BaCuSnF₆ in C2, monoclinic by r2SCAN meta-GGA → formation enthalpy -2.73 eV per atom
ordered La₃Ga₀.₇₅Al₀.₂₅ in P4/mmm, tetragonal by r2SCAN+SOC → formation enthalpy -0.29 eV per atom
BaMg₆Ag₂Au₂ in Amm2, orthorhombic by r2SCAN+rVV10 (remark: doubtful: it includes the strain energy of another functional's geometry) → formation enthalpy -0.37 eV per atom
HgWO₄ in I4₁/a, tetragonal by DFT-LDA (remark: doubtful: it includes the strain energy of another functional's geometry) → formation enthalpy -1.78 eV per atom [experiment: HgWO4 (C2/c): formation enthalpy -937 kJ/mol (298 K)]
Al₇AsSb₆ in I4̄m2, tetragonal by r2SCAN+SOC (remark: doubtful: it includes the strain energy of another functional's geometry) → formation enthalpy -0.30 eV per atom
BeZnGe₂N₄ in Aem2, orthorhombic by HSE06 hybrid DFT (remark: doubtful: two programs disagree under PBEsol) → formation enthalpy -0.42 eV per atom
Zn₃AsCl₃ in Pm, monoclinic by DFT (PBEsol) → formation enthalpy -0.78 eV per atom
C4I2F6Te in C2/c by HSE06+D3(BJ) → formation enthalpy -0.78 eV per atom